DFT results

harmonic transition-state theory on rev-vdW-DF2 run on the reaction AlH2F* → AlH2* + F* on Al/Ni-terminated NiAl(110) (remark: this method missed its lab check on barriers) finished: log10(kf/s⁻¹) at 200 °C = 4.9, log10(kf/s⁻¹) at 300 °C = 6.4, log10(kf/s⁻¹) at 400 °C = 7.4, log10 of the reverse rate constant in s⁻¹ at 300 °C, per site at unit coverages = 12.4, log10 of the reactive sticking probability at 300 °C = 0.0
harmonic transition-state theory on r2SCAN+rVV10//rev-vdW-DF2 run on the reaction BH2Cl* → BH2* + Cl* on Rh(111) (remark: the same calculation in rev-vdW-DF2 missed its lab check on barriers; the slab's lower magnetic state isn't used) finished: log10(kf/s⁻¹) at 200 °C = 7.9, log10(kf/s⁻¹) at 300 °C = 8.7, log10(kf/s⁻¹) at 400 °C = 9.3, log10 of the reverse rate constant in s⁻¹ at 300 °C, per site at unit coverages = 4.9, log10 of the reactive sticking probability at 300 °C = 0.0
harmonic transition-state theory on optB88-vdW//rev-vdW-DF2 run on reaction 2 NH* → NH2* + N* on N-terminated ε-TaN(10-11) (remark: the same calculation in rev-vdW-DF2 missed its lab check on barriers; a much lower path may exist) finished: log10 of the forward rate constant in site⁻¹ s⁻¹ at 200 °C and unit coverages = -9.4, log10 of the forward rate constant in site⁻¹ s⁻¹ at 300 °C and unit coverages = -5.6, log10 of the forward rate constant in site⁻¹ s⁻¹ at 400 °C and unit coverages = -3.0, log10 of the reverse rate constant in s⁻¹ at 300 °C, per site at unit coverages = 0.0
harmonic transition-state theory on rev-vdW-DF2 run on the reaction WOF3* → WOF2* + F* on W(110) (remark: this method missed its lab check on barriers) finished: log10(kf/s⁻¹) at 200 °C = 4.7, log10(kf/s⁻¹) at 300 °C = 6.2, log10(kf/s⁻¹) at 400 °C = 7.2, log10 of the reverse rate constant in s⁻¹ at 300 °C, per site at unit coverages = 6.9
harmonic transition-state theory on rev-vdW-DF2 run on dissociation of adsorbed CH3CH2CH3 into adsorbed CH3CH2CH2 and H on the Al/Co-terminated CoAl(110) surface (remark: this method missed its lab check on barriers) finished: log10(kf/s⁻¹) at 200 °C = 6.7, log10(kf/s⁻¹) at 300 °C = 7.6, log10(kf/s⁻¹) at 400 °C = 8.3, log10 of the reverse rate constant in s⁻¹ at 300 °C, per site at unit coverages = 5.2, log10 of the reactive sticking probability at 300 °C = -4.7
harmonic transition-state theory on optB88-vdW//rev-vdW-DF2 run on dissociation of adsorbed AlHCl2 into adsorbed AlHCl and Cl on Ni(111) (remark: the same calculation in rev-vdW-DF2 missed its lab check on barriers; DFT didn't follow the whole path) finished: log10(kf/s⁻¹) at 200 °C = 12.0, log10(kf/s⁻¹) at 300 °C = 12.1, log10(kf/s⁻¹) at 400 °C = 12.1, log10 of the reverse rate constant in s⁻¹ at 300 °C, per site at unit coverages = 10.9, log10 of the reactive sticking probability at 300 °C = 0.0
harmonic transition-state theory on optB88-vdW//rev-vdW-DF2 run on cleavage of CH3NH* into CH3* and NH* on δ-Ni2Si(100) terminated by Ni (axis convention b < a < c) (remark: the same calculation in rev-vdW-DF2 missed its lab check on barriers) finished: log10(kf/s⁻¹) at 200 °C = -3.9, log10(kf/s⁻¹) at 300 °C = -0.8, log10(kf/s⁻¹) at 400 °C = 1.3, log10 of the reverse rate constant in s⁻¹ at 300 °C, per site at unit coverages = 1.2
harmonic transition-state theory on optB88-vdW//rev-vdW-DF2 run on MoH2* + H* -> MoH* + H2* step on the Si-terminated Mo3Si(110) slab (remark: the same calculation in rev-vdW-DF2 missed its lab check on barriers) finished: log10 of the forward rate constant in site⁻¹ s⁻¹ at 200 °C and unit coverages = 11.8, log10 of the forward rate constant in site⁻¹ s⁻¹ at 300 °C and unit coverages = 12.1, log10 of the forward rate constant in site⁻¹ s⁻¹ at 400 °C and unit coverages = 12.3, log10 of the reverse rate constant in s⁻¹ at 300 °C, per site at unit coverages = 11.7
harmonic transition-state theory on optB88-vdW//rev-vdW-DF2 run on the reaction SiH3N(CH3)2* → SiH2N(CH3)2* + H* on Si-terminated CoSi2(111) precovered with 16.1 Si per nm², 1.12 nm² cell (remark: the same calculation in rev-vdW-DF2 missed its lab check on clean surfaces' barriers; may be too fast, as any rise to the separated fragments isn't counted) finished: log10(kf/s⁻¹) at 200 °C = 7.9, log10(kf/s⁻¹) at 300 °C = 8.7, log10(kf/s⁻¹) at 400 °C = 9.2, log10 of the reactive sticking probability at 300 °C = -3.3
harmonic transition-state theory on optB88-vdW//rev-vdW-DF2 run on Al(CH3CH(CH2)CH3)Br2(ad) → AlBr2(ad) + CH3CH(CH2)CH3(ad) on γ-TiAl(110) (Al termination) (remark: the same calculation in rev-vdW-DF2 missed its lab check on barriers; the saddle has no imaginary mode on a rigid slab) finished: log10(kf/s⁻¹) at 200 °C = 8.5, log10(kf/s⁻¹) at 300 °C = 9.1, log10(kf/s⁻¹) at 400 °C = 9.6, log10 of the reverse rate constant in s⁻¹ at 300 °C, per site at unit coverages = 11.1, log10 of the reactive sticking probability at 300 °C = 0.0
harmonic transition-state theory on RPBE//rev-vdW-DF2 run on the reaction MoO(NH3)* → Mo(NH2)(OH)* on Mo/N-terminated β-Mo2N(001) finished: log10(kf/s⁻¹) at 200 °C = 1.3, log10(kf/s⁻¹) at 300 °C = 3.3, log10(kf/s⁻¹) at 400 °C = 4.7
harmonic transition-state theory on RPBE//rev-vdW-DF2 run on the reaction CH3CC* → CH2CC* + H* on Si-terminated PtSi(011) (axes b < a < c) finished: log10(kf/s⁻¹) at 200 °C = -1.3, log10(kf/s⁻¹) at 300 °C = 1.0, log10(kf/s⁻¹) at 400 °C = 2.6, log10 of the reverse rate constant in s⁻¹ at 300 °C, per site at unit coverages = 1.9
harmonic transition-state theory on optB88-vdW//rev-vdW-DF2 run on reaction Ru(C6H6)(chd)* → Ru(cyclo[CCHCHCHCHCH])(chd)* + H* on Ru(0001) precovered with 5.0 O per nm², 1.59 nm² cell, chd: 1,3-cyclohexadiene (remark: the same calculation in rev-vdW-DF2 missed its lab check on clean surfaces' barriers; may be too fast, as any rise to the separated fragments isn't counted) finished: log10(kf/s⁻¹) at 200 °C = 8.2, log10(kf/s⁻¹) at 300 °C = 9.1, log10(kf/s⁻¹) at 400 °C = 9.7
harmonic transition-state theory on optB88-vdW//rev-vdW-DF2 run on dissociation of adsorbed CH2CCH into adsorbed CHCCH and H on Cu(111) (remark: the same calculation in rev-vdW-DF2 missed its lab check on barriers) finished: log10(kf/s⁻¹) at 200 °C = -0.4, log10(kf/s⁻¹) at 300 °C = 1.9, log10(kf/s⁻¹) at 400 °C = 3.6, log10 of the reverse rate constant in s⁻¹ at 300 °C, per site at unit coverages = 6.9
harmonic transition-state theory on RPBE//rev-vdW-DF2 run on *CH3O → *CH3 + *O on Al3Ti(110) (Al-terminated) finished: log10(kf/s⁻¹) at 200 °C = 3.0, log10(kf/s⁻¹) at 300 °C = 4.9, log10(kf/s⁻¹) at 400 °C = 6.2, log10 of the reverse rate constant in s⁻¹ at 300 °C, per site at unit coverages = -5.1
harmonic transition-state theory on r2SCAN+rVV10//rev-vdW-DF2 run on reaction Ti(N(CH3)2)2N* → Ti(N(CH3)2)2* + N* on N/Ti-terminated TiN(100) (remark: the same calculation in rev-vdW-DF2 missed its lab check on barriers; the program warned about an electronic state) finished: log10(kf/s⁻¹) at 200 °C = -21.6, log10(kf/s⁻¹) at 300 °C = -15.5, log10(kf/s⁻¹) at 400 °C = -11.2, log10 of the reverse rate constant in s⁻¹ at 300 °C, per site at unit coverages = 10.5